At the ωB97M-V/C-PCM//B3LYP-D4 level, H2O + GeCl3(OGeH3) → GeH3(OH) + GeCl3(OH) (in water) (undissociated solutes at 1 mol L⁻¹ in pure water, no explicit solvent molecules) (remark: checked against only a few measurements) shows a G(products) − G(reactants) at 25 °C of 4.3 kJ mol⁻¹.
At the ωB97M-V/C-PCM//B3LYP-D4 level, CH3C(O)OOH + GeH2(GeH3)2 → CH3COOH + GeH(OH)(GeH3)2 (in water) (undissociated solutes at 1 mol L⁻¹ in pure water, no explicit solvent molecules) (remark: checked against only a few measurements) shows a G(products) − G(reactants) at 25 °C of -343.9 kJ mol⁻¹.
At the DLPNO-CCSD(T)/CBS//B3LYP-D4 plus ωB97M-V/SMD solvation level, Si(NH2)(OSiH3)2(NHSiH3) + H2O → SiH3(NH2) + Si(OH)(NH2)(OSiH3)2 (in water) (undissociated solutes at 1 mol L⁻¹ in pure water, no explicit solvent molecules) (remark: checked against only a few measurements) shows a G(products) − G(reactants) at 25 °C of -32.9 kJ mol⁻¹.
At the PBE0-D3(BJ)/SMD//B3LYP-D4 level, the aqueous reaction Si(OH)2(CH3)(OSi(OH)3) + H3PO4 → Si(OH)2(CH3)(OP(O)(OH)2) + Si(OH)4 (undissociated solutes at 1 mol L⁻¹ in pure water, no explicit solvent molecules) (remark: checked against only a few measurements) shows a G(products) − G(reactants) at 25 °C of 4.4 kJ mol⁻¹.
At the r2SCAN-D4/SMD//B3LYP-D4 level, the reaction HF + B(OH)2(OB(OH)2) → BF(OH)2 + B(OH)3 in aqueous solution (undissociated solutes at 1 mol L⁻¹ in pure water, no explicit solvent molecules) (remark: ωB97M-V favors borates' fluorination far too much, to judge by measurements; the continuum hydrates HF too weakly) shows a G(products) − G(reactants) at 25 °C of -35.3 kJ mol⁻¹.
At the PBE0-D3(BJ)/SMD//B3LYP-D4 level, the aqueous-phase reaction of Si(CH3)3(OSiH3) with H3PO4 to form Si(CH3)3(OP(O)(OH)2) and SiH3(OH) (undissociated solutes at 1 mol L⁻¹ in pure water, no explicit solvent molecules) (remark: checked against only a few measurements) shows a G(products) − G(reactants) at 25 °C of -2.0 kJ mol⁻¹.
At the LC-ωPBE-D3(BJ)/SMD//B3LYP-D4 level, the aqueous reaction H2O + GeF2(GeH3)2 → GeH4 + GeF2(OH)(GeH3) (undissociated molecules at 1 mol/L in pure water, no explicit solvent) (remark: checked against only a few measurements) shows a G(products) − G(reactants) at 25 °C of -21.0 kJ mol⁻¹.
At the DLPNO-CCSD(T)/CBS//B3LYP-D4 plus ωB97M-V/SMD solvation level, HF + GeH(OH)2(SiH3) → GeHF(OH)2 + SiH4 (in water) (undissociated solutes at 1 mol L⁻¹ in pure water, no explicit solvent molecules) (remark: checked against only a few measurements; the continuum hydrates HF too weakly) shows a G(products) − G(reactants) at 25 °C of -62.6 kJ mol⁻¹.
According to r2SCAN-D4/SMD//B3LYP-D4, the aqueous reaction H2O + Ge(OH)2(OGeH3)2 → GeH3(OH) + Ge(OH)3(OGeH3) (undissociated molecules at 1 mol/L in pure water, no explicit solvent) (remark: checked against only a few measurements) has a G(products) − G(reactants) at 25 °C of -6.7 kJ mol⁻¹.
At the PBE0-D3(BJ)/SMD//B3LYP-D4 level, the aqueous reaction between HF and the [Si(OH)3(SiH2BH3)]⁻ anion yielding SiF(OH)3 and [SiH3(BH3)]⁻ (undissociated solutes at 1 mol L⁻¹ in pure water, no explicit solvent molecules) (remark: ωB97M-V favors borates' fluorination far too much, to judge by measurements; the continuum hydrates HF too weakly; continuum solvation is poor at so high a charge) shows a G(products) − G(reactants) at 25 °C of -139.9 kJ mol⁻¹.
At the DLPNO-CCSD(T)/CBS//B3LYP-D4 plus ωB97M-V/SMD solvation level, the aqueous-phase reaction between H3PO4 and Si(OH)2(NHSiH3)2 giving Si(OH)2(NHSiH3)(OP(O)(OH)2) and SiH3(NH2) (undissociated solutes at 1 mol L⁻¹ in pure water, no explicit solvent molecules) (remark: checked against only a few measurements) shows a G(products) − G(reactants) at 25 °C of -31.8 kJ mol⁻¹.
At the r2SCAN-D4/SMD//B3LYP-D4 level, the aqueous reaction between HF and the [Si(O)(OH)2(OSiH3)]⁻ anion yielding SiH3(OH) and [Si(O)F(OH)2]⁻ (undissociated solutes at 1 mol L⁻¹ in pure water, no explicit solvent molecules) (remark: checked against only a few measurements; the continuum hydrates HF too weakly; continuum solvation is poor at so high a charge) shows a G(products) − G(reactants) at 25 °C of -44.6 kJ mol⁻¹.
At the r2SCAN-D4/SMD//B3LYP-D4 level, H2O + Ge(OH)3(OSiH3) → SiH3(OH) + Ge(OH)4 (in water) (undissociated solutes at 1 mol L⁻¹ in pure water, no explicit solvent molecules) (remark: checked against only a few measurements) shows a G(products) − G(reactants) at 25 °C of -0.8 kJ mol⁻¹.
At the DLPNO-CCSD(T)/CBS//B3LYP-D4 plus ωB97M-V/SMD solvation level, H2O2 + Zn(OH)(OIn(OH)2(H2O))(H2O)2 → In(OH)2(OOH)(H2O) + Zn(OH)2(H2O)2 in aqueous solution (undissociated solutes at 1 mol L⁻¹ in pure water, no explicit solvent molecules) (remark: checked against only a few measurements) shows a G(products) − G(reactants) at 25 °C of 68.5 kJ mol⁻¹.
At the DLPNO-CCSD(T)/CBS//B3LYP-D4 plus ωB97M-V/SMD solvation level, the aqueous reaction H3PO4 + In(OH)2(OIn(OH)2(H2O))(H2O) → P(O)(OH)2(OIn(OH)2(H2O)) + In(OH)3(H2O) (undissociated solutes at 1 mol L⁻¹ in pure water, no explicit solvent molecules) (remark: checked against only a few measurements) shows a G(products) − G(reactants) at 25 °C of -13.7 kJ mol⁻¹.
At the ωB97M-V/C-PCM//B3LYP-D4 level, the aqueous reaction H9FN6Si4 (SMILES F[Si]12N[SiH]3N[SiH](N[SiH](N3)N1)N2) + H2O → H11FN6OSi4 (SMILES N[SiH]1N[SiH]2N[SiH](N1)N[Si](O)(F)N2) (undissociated molecules at 1 mol/L in pure water, no explicit solvent) (remark: checked against only a few measurements) shows a G(products) − G(reactants) at 25 °C of -91.0 kJ mol⁻¹.